Calculated properties

chalcopyrite CuBSe$_{2}$ (102), Se-terminated, with Cu$_{2}$B$_{2}$Se$_{2}$ beneath; r2SCAN; surface energy: 0.4 J/m2
TaRuAs (100) (space group F$\bar{4}$3m), terminated by half a plane of Ru, with TaAs beneath; r2SCAN; surface energy: 2.5 J/m2
ZrPtSn (100) (space group F$\bar{4}$3m), terminated by half a plane of Pt, with ZrSn beneath; r2SCAN; surface energy: 1.9 J/m2
Mn3Ta2S8 (space group Pbam), (110) surface, ending in Mn over S, S and Ta; r2SCAN; surface energy: 0.2 J/m2
ZnSb2F12 (space group P-1), (011) surface, ending in F over F and F; r²SCAN+rVV10; surface energy: 0.3 J/m2
TmZnSn$_{2}$ (100) (space group P4/nmm), TmZnSn$_{2}$-terminated, with TmZnSn$_{2}$ beneath; r2SCAN; surface energy: 0.9 J/m2
cubic SmCu4Ag (space group F-43m, cubic), (110) slab, half a layer of Cu termination above SmCu2Ag; r2SCAN; surface energy: 1.6 J/m2
Sr$_{3}$Ti$_{2}$O$_{5}$F$_{4}$ (100) (space group I4/mmm), Sr$_{3}$Ti$_{2}$O$_{5}$F$_{4}$-terminated, with Sr$_{3}$Ti$_{2}$O$_{5}$F$_{4}$ beneath; r2SCAN; surface energy: 0.9 J/m2